Computed values

Compound & Space group & Method & Formation energy [eV per atom] \\
\hline
Cr₂IrSe₅ & No. 12 & r²SCAN+rVV10 & -0.58 \\
CaNi4Ga2 & P42/mnm & r2SCAN & -0.34 \\
CoAl₂Si & No. 139 & r2SCAN & -0.27 \\
Ra5Pb2Te4 & R-3m & r2SCAN & -1.58 \\